Simulation summary

Ti21N23 (P4/mmm)
functional: DFT-PBEsol
rigidity modulus: 157 GPa
elastic modulus (E): 396 GPa

TaCu3Po3Se (Pma2)
functional: hybrid DFT (HSE06)
calculated minimum vertical gap between the valence and conduction bands: 1.46 eV
calculated band-gap energy (incl. SOC): 1.15 eV

Mg3Tl2Sn3As8 (P-42m)
functional: r2SCAN+rVV10
density: 5.31 g/cc
energy of cohesion: 3.07 eV atom⁻¹

Sc2Mg7 (R3m)
functional: DFT (r2SCAN)
volume: 23 Å^3/atom